Simulation summary

With DFT (PBEsol), we obtain for Hg7MgS4Se4 [#156] (under biaxial strain of +2.4% in the (11-20) plane) an atomic volume of 27 Å³/atom.